Computed values

| Crystal | Symmetry | System | measured | Method | Remark | Result |
|---|---|---|---|---|---|---|
| Mn2FeGeN | I4/mcm, #140 | - | - | PET-OMat-S (machine-learned potential) | - | incompressibility 113 GPa |
| HfTaAu(100) slab | P4/nmm, #129 | slab thickness = 8.6 Å | - | optB88-vdW | - | density of electronic states g(E) within roughly 0.2 eV on either side of the Fermi level 0.822 states/eV per atom |
| LaZrGe | P4/nmm | neutral La vacancy, 24-atom cell | - | r²SCAN | - | density of electronic states g(E) within roughly 0.4 eV on either side of the Fermi level 1.065 states/eV per atom |
| SrZnC2N4 | P2_1/m, #11 | O substituting for N (site 2 of 3), sublattice concentration 1/16 | - | HSE06 | - | calculated largest spacing between adjacent energy levels near the Fermi level 2.228 eV; calculated electronic gap between occupied and empty levels 2.228 eV; cell spin magnetic moment 1 μ_B; largest local spin magnetic moment μ_spin 0.203 μ_B |
| Hg3Mg6Se4S2Te3 | Cm | - | - | r2SCAN+D3(BJ) | - | harmonic average of the effective mass of holes over crystal directions 0.246 m₀ |
| Sr4PSbI2 | P2/m, #10 | - | - | PBEsol | - | harmonic average of the effective mass of holes over crystal directions 0.509 m₀; G_H 16.63 GPa; Young's modulus (Voigt–Reuss–Hill average) 41.57 GPa; Poisson's ratio (Voigt–Reuss–Hill average) 0.250; aggregate compressional wave velocity V_P 3.380 km/s; aggregate shear-wave velocity V_S 1.951 km/s |
| Y2ScAlN4 | I-4 | neutral Sc-on-Y antisite (site 1 of 2), 40-atom cell, from the pure elements | - | LDA | doubtful: it includes the strain energy of another functional's geometry | formation energy -0.13 eV |
| Zr2PtSi2(100) slab | Immm, #71 | slab thickness = 5.7 Å | - | HSE06 | - | density of electronic states g(E) within roughly 0.2 eV on either side of the Fermi level 0.507 states/eV per atom |
| Ti2Cr2C3 | C2/m, #12 | - | - | PBEsol | - | minimum optical phonon frequency ω_min at the Γ point (imaginary modes negative) 217.4 1/cm |
| Th2S2SeH2 | R-3m, #166 | sheet, 1 monolayer | - | r2SCAN+D3(BJ) | - | energy of cleavage 0.31 J m-2 |
| K2CdSbH | P21/m | (100) surface, 7.1 Å film | - | PET-OMat-S (machine-learned potential) | - | surface energy σ 0.12 J m-2 |
| KH2PO4 | Fdd2 | Ge substituting for P, 1 in 4 | undoped KH2PO4 (I-42d): band gap = 6.95 eV (298 K) | DD-RSH-CAM | doubtful | calculated largest spacing between adjacent energy levels near the Fermi level 6.258 eV |
| RbScF2Cl2 | P4/mmm, #123 | - | - | evGW@r2SCAN | - | calculated band gap 10.34 eV |
| SrTaNO2 | I4cm, #108 | Y substituting for Sr, sublattice concentration 1/8 | undoped SrTaNO2 (perovskite, I4/mcm): band gap = 2.2 eV | r2SCAN+D3(BJ)-ATM | - | calculated largest spacing between adjacent energy levels near the Fermi level 1.755 eV; calculated electronic gap between occupied and empty levels 0.000 eV |
| Sr2Ag2In(010) slab | C2/c, #15 | slab thickness = 12.2 Å | - | HSE12s | doubtful: it includes the strain energy of another functional's geometry | surface energy σ 0.69 J m-2 |
| YMnAu4 | - | (110) film, ca. 8 Å thick, outermost gold exchanged for silver | - | HSE06 | - | magnetic moment per atom 0.76 μB/atom |